Calculated properties

the first transition state in the aqueous cleavage of the Ge-N bond of Ge(OH)3-NH2 (a cluster model of the oxidised surface of a nitride of Ge) by acid hydrolysis with H3O⁺ (3 further explicit waters, etchant at 1 mol/L, associative path; at this point: Ge-O forms) was studied in B3LYP-D4/C-PCM, where its internuclear distance of the scissile Ge–N bond to the leaving group equals 1.944 Å, its unsigned wavenumber of the imaginary mode equals 91 cm-1, its Ge-O distance (forming bond) equals 2.908 Å and its forming bond–leaving group bond angle equals 166 °.

Within B3LYP-D4/C-PCM, the second intermediate in the aqueous cleavage of the Ge-N bond of Ge(OH)3-NHGe(OH)3 (a cluster model of the oxidised surface of a nitride of Ge) by OH⁻ (3 further explicit waters, etchant at 1 mol/L, associative path; at this point: adduct) is found to have an internuclear distance of the scissile Ge–N bond to the leaving group of 2.104 Å.

the first transition state in the aqueous cleavage of the Ge-N bond of Ge(OH)3-NH2 (a cluster model of the oxidised surface of a nitride of Ge) by HF2⁻ (3 further explicit waters, etchant at 1 mol/L, associative path; at this point: Ge-F forms) was studied in B3LYP-D4/C-PCM, where its internuclear distance of the scissile Ge–N bond to the leaving group equals 1.963 Å, its unsigned wavenumber of the imaginary mode equals 103 cm-1, its Ge-F distance (forming bond) equals 2.716 Å and its forming bond–leaving group bond angle equals 162 °.

Within B3LYP-D4/C-PCM, the second transition state in the aqueous cleavage of the Ge-N bond of Ge(OH)3-NH2 (a cluster model of the oxidised surface of a nitride of Ge) by HF (3 further explicit waters, etchant at 1 mol/L, associative path; at this point: Ge-N breaks) (remark: a structure keeps a stray imaginary mode) is found to have an internuclear distance of the scissile Ge–N bond to the leaving group of 2.940 Å and an unsigned wavenumber of the imaginary mode of 149 cm-1.

the fourth transition state in the aqueous cleavage of the Ge-N bond of Ge(OH)3-NHGe(OH)3 (a cluster model of the oxidised surface of a nitride of Ge) by OH⁻ (3 further explicit waters, etchant at 1 mol/L, associative path; at this point: Ge-N breaks) was studied in B3LYP-D4/C-PCM, where its internuclear distance of the scissile Ge–N bond to the leaving group equals 2.560 Å and its unsigned wavenumber of the imaginary mode equals 68 cm-1.

gaseous Ge(NH2) (name: amidogermanium) was studied in ωB97X-D3(BJ), where its interatomic distance d(Ge-N) equals 1.815 Å.

the second transition state in the aqueous cleavage of the Ge-N bond of Ge(OH)3-NHGeH3 (a cluster model of germanium oxynitride) by H3PO4 (3 further explicit waters, etchant at 1 mol/L, associative path; at this point: Ge-N breaks) was studied in B3LYP-D4/C-PCM, where its internuclear distance of the scissile Ge–N bond to the leaving group equals 2.885 Å and its unsigned wavenumber of the imaginary mode equals 109 cm-1.

the first intermediate in the aqueous cleavage of the Ge-N bond of Ge(OH)3-NHGe(OH)3 (a cluster model of the oxidised surface of a nitride of Ge) by H2O2 (keeping its O-O bond) (3 further explicit waters, etchant at 1 mol/L, associative path; at this point: adduct) was studied in B3LYP-D4/C-PCM, where its internuclear distance of the scissile Ge–N bond to the leaving group equals 1.849 Å.

the third transition state in the aqueous cleavage of the Ge-N bond of Ge(OH)3-NHGeH3 (a cluster model of germanium oxynitride) by HF2⁻ (3 further explicit waters, etchant at 1 mol/L, associative path; at this point: Ge-N breaks) was studied in B3LYP-D4/C-PCM, where its internuclear distance of the scissile Ge–N bond to the leaving group equals 2.866 Å and its unsigned wavenumber of the imaginary mode equals 141 cm-1.

the first transition state in the aqueous cleavage of the Ge-N bond of Ge(OH)3-NHGe(OH)3 (a cluster model of the oxidised surface of a nitride of Ge) by HCl (3 further explicit waters, etchant at 1 mol/L, its parts already together, associative path; at this point: Ge-Cl forms) was studied in B3LYP-D4/C-PCM, where its internuclear distance of the scissile Ge–N bond to the leaving group equals 1.926 Å, its unsigned wavenumber of the imaginary mode equals 78 cm-1, its Ge-Cl distance (forming bond) equals 2.800 Å and its forming bond–leaving group bond angle equals 81 °.

Within B3LYP-D4/C-PCM, the first transition state in the aqueous cleavage of the Ge-N bond of Ge(OH)3-NHGe(OH)3 (a cluster model of the oxidised surface of a nitride of Ge) by HF with H3O⁺ (3 further explicit waters, etchant at 1 mol/L, its parts already together, associative path; at this point: Ge-F forms) is found to have an internuclear distance of the scissile Ge–N bond to the leaving group of 1.948 Å, an unsigned wavenumber of the imaginary mode of 92 cm-1, a Ge-F distance (forming bond) of 2.572 Å and a forming bond–leaving group bond angle of 73 °.

the second transition state in the aqueous cleavage of the Ge-N bond of Ge(OH)3-NH2 (a cluster model of the oxidised surface of a nitride of Ge) by OH⁻ (3 further explicit waters, etchant at 1 mol/L, associative path; at this point: H transfer) was studied in B3LYP-D4/C-PCM, where its internuclear distance of the scissile Ge–N bond to the leaving group equals 1.963 Å and its unsigned wavenumber of the imaginary mode equals 1029 cm-1.

the third transition state in the aqueous cleavage of the Ge-N bond of Ge(OH)3-NHGe(OH)3 (a cluster model of the oxidised surface of a nitride of Ge) by HF (3 further explicit waters, etchant at 1 mol/L, associative path; at this point: Ge-N breaks) was studied in B3LYP-D4/C-PCM, where its internuclear distance of the scissile Ge–N bond to the leaving group equals 3.063 Å and its unsigned wavenumber of the imaginary mode equals 64 cm-1.

Within ωB97X-D3(BJ), gaseous Ge(NMe2)2⁻ (doublet, anion of: bis(dimethylamido)germanium) is found to have a Ge–N distance (center to ligand) of 1.941 Å and a bond angle ∠(N–Ge–N) of 94 °.

the third transition state in the aqueous cleavage of the Ge-N bond of Ge(OH)3-NHGe(OH)3 (a cluster model of the oxidised surface of a nitride of Ge) by HF2⁻ (3 further explicit waters, etchant at 1 mol/L, associative path; at this point: Ge-N breaks) was studied in B3LYP-D4/C-PCM, where its internuclear distance of the scissile Ge–N bond to the leaving group equals 2.954 Å and its unsigned wavenumber of the imaginary mode equals 91 cm-1.

the first intermediate in the aqueous cleavage of the Ge-N bond of Ge(OH)3-NHGeH3 (a cluster model of germanium oxynitride) by acid hydrolysis with H3O⁺ (3 further explicit waters, etchant at 1 mol/L, associative path; at this point: adduct) was studied in B3LYP-D4/C-PCM, where its internuclear distance of the scissile Ge–N bond to the leaving group equals 1.999 Å.

the first transition state in the aqueous cleavage of the Ge-N bond of Ge(OH)3-NH2 (a cluster model of the oxidised surface of a nitride of Ge) by water (3 further explicit waters, in pure water, associative path; at this point: Ge-O forms and 2 H transfers) was studied in B3LYP-D4/C-PCM, where its internuclear distance of the scissile Ge–N bond to the leaving group equals 2.027 Å, its unsigned wavenumber of the imaginary mode equals 912 cm-1, its Ge-O distance (forming bond) equals 2.166 Å and its forming bond–leaving group bond angle equals 174 °.

the fourth transition state in the aqueous cleavage of the Ge-N bond of Ge(OH)3-NHGe(OH)3 (a cluster model of the oxidised surface of a nitride of Ge) by F⁻ (3 further explicit waters, etchant at 1 mol/L, associative path; at this point: Ge-N breaks) was studied in B3LYP-D4/C-PCM, where its internuclear distance of the scissile Ge–N bond to the leaving group equals 3.309 Å and its unsigned wavenumber of the imaginary mode equals 33 cm-1.

the third transition state in the aqueous cleavage of the Ge-N bond of Ge(OH)3-NHGeH3 (a cluster model of germanium oxynitride) by F⁻ (3 further explicit waters, etchant at 1 mol/L, associative path; at this point: H transfer) was studied in B3LYP-D4/C-PCM, where its internuclear distance of the scissile Ge–N bond to the leaving group equals 2.063 Å and its unsigned wavenumber of the imaginary mode equals 840 cm-1.

the first transition state in the aqueous cleavage of the Ge-N bond of Ge(OH)3-NH2 (a cluster model of the oxidised surface of a nitride of Ge) by HCl (3 further explicit waters, etchant at 1 mol/L, its parts already together, associative path; at this point: Ge-Cl forms) was studied in B3LYP-D4/C-PCM, where its internuclear distance of the scissile Ge–N bond to the leaving group equals 1.968 Å, its unsigned wavenumber of the imaginary mode equals 89 cm-1, its Ge-Cl distance (forming bond) equals 2.939 Å and its forming bond–leaving group bond angle equals 172 °.

the intermediate in the aqueous cleavage of the Ge-N bond of Ge(OH)3-NHGe(OH)3 (a cluster model of the oxidised surface of a nitride of Ge) by acid hydrolysis with H3O⁺ (3 further explicit waters, etchant at 1 mol/L, associative path; at this point: adduct) was studied in B3LYP-D4/C-PCM, where its internuclear distance of the scissile Ge–N bond to the leaving group equals 2.036 Å.